180° domain wall on the (010) plane of Pca2_1 ZrO2, with the tetragonal pattern kept and the polar layers shifted by half a cell, strained across the polar axis by 0% along a and -3% along b by HSE06 on r²SCAN+rVV10 geometries (remark: not checked against measurements) => DW energy 310.6 mJ/m², energy barrier for collective wall migration by one step (O remains in its cation tetrahedron) 67.4 mJ/m²
180° domain wall on the (010) plane of Pca2_1 Hf0.5Zr0.5O2, with the tetragonal pattern reversed and the polar layers in register, which is locally Pbca, cations ordered in planes that alternate along c, at +2% biaxial strain across the polar axis by r²SCAN+rVV10 (remark: not checked against measurements) => DW energy 17.3 mJ/m², energy barrier for collective wall migration by one step (O remains in its cation tetrahedron) 572.9 mJ/m², 0 K critical field Ec for uniform domain wall translation without oxygen leaving its cation tetrahedron 54 MV/cm, polarization change across the domain wall, O staying in its cation tetrahedron 92.3 μC/cm2, interfacial expansion normal to the DW -4 pm
180° domain wall on the (010) plane of Pca2_1 Zr0.750Ce0.250O2, with the tetragonal pattern reversed and the polar layers in register, which is locally Pbca, one random arrangement of 168 sites by r²SCAN+rVV10 (remark: not checked against measurements) => DW energy 3 mJ/m², mean barrier for the wall to move one step, held flat (with oxygen crossing the cation plane) 312 mJ/m²
wurtzite ZnO, 180° domain wall, (11-20) wall plane, the armchair inversion boundary by LDA on r²SCAN+rVV10 geometries (remark: not checked against measurements) => DW energy 217.3 mJ/m², domain-wall migration barrier per unit area 146.4 mJ/m²
the 180° domain wall on (11-20) in wurtzite Al0.667Gd0.333N, the armchair inversion boundary, one random arrangement of 240 sites by LDA on r²SCAN+rVV10 geometries (remark: not checked against measurements) => DW energy 209 mJ/m², mean barrier for uniform one-step translation of the domain wall without kinks or nuclei 174 mJ/m²
wurtzite CuI, 180° domain wall, (10-10) wall plane, the zigzag inversion boundary IDB* by r²SCAN+rVV10 (remark: not checked against measurements; a lower form on the path isn't counted) => DW energy -16.9 mJ/m², domain-wall migration barrier per unit area 132.9 mJ/m², Ec for barrierless motion of the whole domain wall (0 K) 31 MV/cm
(011) boundary between two Pca21 HfO2 domains whose polarizations differ by 90° and meet head to tail, a twin that exchanges b and c, by the operation (-a,c,b) by r²SCAN+rVV10 (remark: not checked against measurements) => DW energy 638.1 mJ/m², energy barrier for collective wall migration by one step (O remains in its cation tetrahedron) 140.9 mJ/m², polarization change across the domain wall, O staying in its cation tetrahedron 76.6 μC/cm2, interfacial expansion normal to the DW 6 pm
180° (100) domain wall of tetragonal BaTiO3, at -0.5% biaxial strain across the polar axis by r²SCAN+rVV10 (remark: not checked against measurements) => DW energy 11.7 mJ/m², domain-wall migration barrier per unit area 36.1 mJ/m², ΔP between the adjacent domains 75.1 μC/cm2, interfacial expansion normal to the DW 0 pm, largest Bloch-like polar displacement in the wall 0.02 Å
wurtzite MgS, 180° domain wall, (21-30) wall plane, an IDB* with a kink every 2½ cells, whose step moves those kinks, at +3% biaxial strain across the polar axis by LDA on r²SCAN+rVV10 geometries (remark: not checked against measurements) => DW energy 73.1 mJ/m², domain-wall migration barrier per unit area 37.0 mJ/m²
180° domain wall on the (110) plane of Pca2_1 Zr0.75Hf0.25O2, with the tetragonal pattern kept and the polar layers in register, cations ordered with one Hf in each 12-atom cell by r2SCAN (remark: not checked against measurements) => DW energy 293.4 mJ/m², energy barrier for collective wall migration by one step (O remains in its cation tetrahedron) 49.1 mJ/m², polarization change across the domain wall, O staying in its cation tetrahedron 103.6 μC/cm2
180° (10-10) wall in R3c-structured LiTaO3, the X wall, at -1% biaxial strain across the polar axis by PBEsol (remark: not checked against measurements) => DW energy 84.1 mJ/m², domain-wall migration barrier per unit area 15.4 mJ/m², ΔP between the adjacent domains 122.2 μC/cm2
wurtzite AlN, 180° domain wall, (31-40) wall plane, an IDB* with a kink every 3½ cells, whose step moves those kinks, at -1% biaxial strain across the polar axis by r²SCAN+rVV10 (remark: not checked against measurements) => DW energy 300 mJ/m², domain-wall migration barrier per unit area 163.7 mJ/m², Ec for barrierless motion of the whole domain wall (0 K) 30 MV/cm, ΔP between the adjacent domains 279.4 μC/cm2